Simulation summary

orthorhombic Y₃MoC₃ (Cmcm), neutral vacant Mo site (Va(Mo)), pure-element reservoirs, 28-atom supercell by DFT-r2SCAN => formation energy 5.33 eV
TaCrGaC (P-3m1) by DFT-r2SCAN => lattice constant a 3.006 Å, lattice constant c 12.89 Å
hexagonal HfZr₆In (P6̄m2), Ta-for-Zr substitution (Ta(Zr)) (site 1 of 2), 5.56% Ta doping by DFT (LDA) => density of states within about 0.4 eV of the Fermi level 1.055 states/eV per atom
triclinic Sn₃GeSe₄S₄ (P1) by SevenNet-l3i5+D3(BJ) (machine-learned potential) => formation energy -0.33 eV/atom
tetragonal La₈GeSe₇ (I4/mmm), neutral H in an interstitial position (Hᵢ), pure-element reservoirs, 32-atom supercell by DFT-PBEsol => formation energy -0.09 eV
orthorhombic NiAg₁₁Sn₄ (Pmm2), Au-for-Ag substitution (Au(Ag)) (site 1 of 7), substitution level 1/22 by DFT-r2SCAN => density of states within about 0.4 eV of the Fermi level 0.318 states/eV per atom
4H-ZnS, Sc-for-Zn substitution (Sc(Zn)) (site 2 of 2), substitution level 1/16 by OFR2 (remark: doubtful: it includes the strain energy of another functional's geometry) => substitution energy -0.42 eV
CsYCdBr6 (P312), (11-20) surface, 3.6 Å film by DFT-r2SCAN => electron affinity 2.55 eV
trigonal MgCd₂Zn₃S₆ (P3m1), neutral vacant Cd site (Va(Cd)) (site 1 of 2), 48-atom simulation cell by DFT-r2SCAN => mean outward shift of the defect site's first shell of neighbours -0.195 Å, largest shift of a host atom 0.205 Å
monoclinic Ga₅Al₃As₂Sb₆ (Pm), neutral Sb-on-Ga antisite (Sb(Ga)) (site 5 of 5), pure-element reservoirs, 32-atom supercell by optB88-vdW (remark: doubtful: it includes the strain energy of another functional's geometry) => formation energy 1.55 eV
hexagonal BaPdP (112̄0) surface (P6₃/mmc), 8.3 Å thick by DFT-PBEsol => surface energy 0.95 J/m2
Mg2Co3Ga, (10-10) film, about 8 Å thick (on the ordered crystal's own axes), with Ru for the outermost Co by DFT-HSE06 => density of states within about 0.2 eV of the Fermi level 0.259 states/eV per atom, spin polarisation near the Fermi level 34.09 %, largest spin moment on one atom 1.983 μB